First-principles data

We ran r²SCAN on a neutral In-on-Pd antisite (site 3 of 5) in ZrPd14In [P4/mmm] (32-atom cell) and found that its mean density of states in a window of roughly ±0.4 eV centred on E_F is 0.840 states/eV per atom.